Calculated properties

Q: What does HSE06 hybrid DFT give for TiBa2O4 (P21/c)?
A: The computed least direct gap is 5.88 eV, the computed band gap with spin-orbit coupling is 5.76 eV, the density is 5.15 g/cm³ and the energy above competing phases is -41 meV/atom.
Measurements on it find a density of 5.3 g/cm³ (pycnometric).

Task: estimate the r²SCAN+U result for Ti5Ni3Li4O16 (P21).
Answer: computed least direct gap 1.65 eV

Task: estimate the r²SCAN, with independent particles result for SnPtDy (P-62m).
Answer: film's extinction coefficient k at 193 nm 2.11, film's refractive index n at 193 nm 1.48 and thickness for an optical density of 3 at 193 nm 52 nm

Q: What does r²SCAN with the gap of HSE06, with independent particles give for rhombohedral TiBaO3 (R3m)?
A: The film's extinction coefficient k at 532 nm is 0.00 and the film's refractive index n at 532 nm is 2.30.

Task: estimate the r2SCAN meta-GGA result for AuAgS2 (C2/m).
Answer: shear modulus 12 GPa and Young's modulus 33 GPa

Q: What does G₀W₀@r²SCAN (with r²SCAN's spin-orbit coupling added) give for orthorhombic ScLaO3 (Pnma)?
A: The computed least direct gap by G0W0 with spin-orbit coupling is 6.97 eV and the computed excess of the least direct gap over the band gap by G0W0 with spin-orbit coupling is 0.00 eV.

Q: What does r2SCAN meta-GGA give for Sc5Si6 (Cmmm)?
A: The redness a* less yellowness b* is -4.0.

Q: What does HSE06 hybrid DFT give for Hf(CN2)2 (Pbcn)?
A: The net magnetic moment is 0.00 μB per atom.

Task: estimate the DD-RSH-CAM with spin-orbit coupling result for stannite Cu2CdSiTe4 (I-42m).
Answer: computed band gap 1.31 eV

Task: estimate the r2SCAN meta-GGA result for Gd3YO6 (R-3).
Answer: volume 15.6 Å³ per atom

Q: What does anisotropic Eliashberg theory in PBEsol, with spin-orbit coupling give for Nb2Ta2Ti (C2/m)?
A: The superconducting temperature by anisotropic Eliashberg theory, with spin-orbit coupling is 17.4 K.

Task: estimate the r2SCAN meta-GGA result for Ni2Hf2P3 (C2/m).
Answer: density 9.15 g/cm³, energy above competing phases 36 meV/atom, cohesive energy 5.68 eV/atom and states at Fermi level 0.37 per eV per atom

Task: estimate the DFT (PBEsol) result for Hf2Se3 (Cc).
Answer: resistivity at 300 K 102.4 μΩ cm

Q: What does r²SCAN+rVV10 give for Sc5Tl2Bi2 (Cmce)?
A: The formation energy is -0.63 eV per atom.

Task: estimate the r²SCAN+U result for RaCuPO4F (P212121) (remark: without scattering by spins).
Answer: lattice thermal conductivity along a at 300 K by the Boltzmann equation in r2SCAN+U 1.57 W/(m K), lattice thermal conductivity along b at 300 K by the Boltzmann equation in r2SCAN+U 1.97 W/(m K), lattice thermal conductivity along c at 300 K by the Boltzmann equation in r2SCAN+U 1.77 W/(m K), lattice thermal conductivity in its best direction at 300 K by the Boltzmann equation in r2SCAN+U 1.97 W/(m K) and mean lattice thermal conductivity with one isotope of each element at 300 K by the Boltzmann equation in r2SCAN+U 1.78 W/(m K)

Task: estimate the r2SCAN meta-GGA result for a (10-12) slab of Li2KP (P6/mmm).
Answer: surface energy 0.33 J/m²